Computed values

We ran transition-state theory on rev-vdW-DF2//r2SCAN+rVV10 on the reaction SiH3Cl → SiH3* + Cl* (opening one of the surface's Si-O bonds) on dried amorphous SiO2 surface exposing strained Si sites (free OH density 1.4 nm⁻²) (at a gas pressure of 10 Pa, in a 1.45 nm² simulation cell) (remark: this method missed its lab check on sticking probabilities; an unconfirmed saddle; one patch of a glass that a learned potential made; the slab has a lower form; with estimated vibrations) and found that its activation energy of the reaction from the adsorbed state, from the local Arrhenius slope at 250 °C is 0.30 eV, its log10 of the first-order rate constant for reaction of the adsorbed species, in s⁻¹, at 250 °C is 9.0, its log10 of the rate constant of the reverse reaction in s⁻¹ at 250 °C is 2.4 and its log10 of the gross forward rate per site in s⁻¹ at 250 °C, not corrected for the reverse reaction is 0.7.